Within ωB97X-D3(BJ), the exit-channel complex of the gas-phase WCl5 + Si(OSiH3)3 → WCl4 + SiCl(OSiH3)3 reaction (triplet; second reactant: a molecular model of an E′ centre, which is a threefold Si with an unpaired electron; surface modeled: silica) is found to have a W-Cl distance (bond that the reaction breaks) of 2.63 Å, a W-Cl Mayer bond order (bond that the reaction breaks) of 0.34, a Si-Cl distance (bond that the reaction forms) of 2.10 Å and a Si-Cl Mayer bond order (bond that the reaction forms) of 0.93.

an intermediate in the gas-phase ligand-exchange reaction WO(CH3)Cl3 + Al(CH3)3 → WO(CH3)2Cl2 + Al(CH3)2Cl (singlet, with both the old and the new bonds) was studied in ωB97X-D3(BJ), where its W-Cl distance (bond that the reaction breaks) equals 2.57 Å, its W-Cl Mayer bond order (bond that the reaction breaks) equals 0.50, its Al-C distance (bond that the reaction breaks) equals 2.08 Å, its Al-C Mayer bond order (bond that the reaction breaks) equals 0.60, its W-C distance (bond that the reaction forms) equals 2.49 Å and its W-C Mayer bond order (bond that the reaction forms) equals 0.51.

the reactant complex of the gas-phase protolysis W(NH2)3Cl3 + NH3 → W(NH2)4Cl2 + HCl (singlet) was studied in ωB97X-D3(BJ), where its W-Cl distance (bond that the reaction breaks) equals 2.47 Å, its W-Cl Mayer bond order (bond that the reaction breaks) equals 0.79, its H-N distance (bond that the reaction breaks) equals 1.01 Å, its H-N Mayer bond order (bond that the reaction breaks) equals 0.94, its W-N distance (bond that the reaction forms) equals 2.29 Å and its W-N Mayer bond order (bond that the reaction forms) equals 0.53.

Within ωB97X-D3(BJ), the gas-phase reaction WCl6 + CH3CH2OH → W(CH3CH2O)Cl5 + HCl is found to have a W-Cl distance (reacting bond in the first reactant) of 2.27 Å, a W-Cl Mayer bond order (reacting bond in the first reactant) of 1.17, a Hirshfeld charge on the W in the first reactant of 0.57 e, a H-O distance (reacting bond in the second reactant) of 0.96 Å and a H-O Mayer bond order (reacting bond in the second reactant) of 0.98.